DFT results

* C on Si's site near the interface of nitrided SiO2 on the polar faces of 4H-SiC, 6.4 Å into the 4H-SiC from interface 2, the C face, (000-1), of 4H-SiC against nitrided SiO2, at a site bonded to 4 C: HSE06 hybrid DFT (remark: one site in one model; shallow levels aren't counted) stable charge state across the 4H-SiC band gap 0.00 e